Calculated properties

Crystal, Space group, System, Method, Result
GeTe, Cmc21, on the lattice of SiTe, LAK, mean density of states in a window of roughly ±0.2 eV centred on E_F 0.126 states/eV per atom
ZrAu2Ga, Fm-3m, -, HSE06, mean density of states in a window of roughly ±0.2 eV centred on E_F 0.284 states/eV per atom
Ni3Co2Cu, "P-3m1, #164", in the Ti3Co2Cu lattice, MS1, mean density of states in a window of roughly ±0.2 eV centred on E_F 1.171 states/eV per atom; spin polarization P close to the Fermi level -67.22 %; largest local spin magnetic moment μ_spin 2.115 Bohr magnetons
Nd3InN, "Pm-3m, #221", -, LDA+U, mean density of states in a window of roughly ±0.2 eV centred on E_F 0.435 states/eV per atom; spin polarization P close to the Fermi level -6.61 %; largest local spin magnetic moment μ_spin 2.930 Bohr magnetons
PdPtF6, "R-3, #148", +1% axial strain along [0001] at fixed cross-section, PBEsol, mean density of states in a window of roughly ±0.2 eV centred on E_F 1.156 states/eV per atom; strain-induced change in total energy 0.245 meV per atom; uniaxial tensile stress (negative in compression) 0.717 GPa
MoTiSiC3, "P3m1, #156", -, PBEsol, mean density of states in a window of roughly ±0.2 eV centred on E_F 0.435 states/eV per atom
Li2Hg2PSb, R3m, -, LDA, mean density of states in a window of roughly ±0.2 eV centred on E_F 0.092 states/eV per atom
MnCo4Ga3, "R-3m, #166", "-3.6% equibiaxial strain in (0001), other strain components zero", r²SCAN+rVV10, mean density of states in a window of roughly ±0.2 eV centred on E_F 0.491 states/eV per atom; spin polarization P close to the Fermi level 38.93 %; largest local spin magnetic moment μ_spin 3.145 Bohr magnetons; strain-induced change in total energy 49.08 meV per atom; mean in-plane stress (negative in compression) -20.70 GPa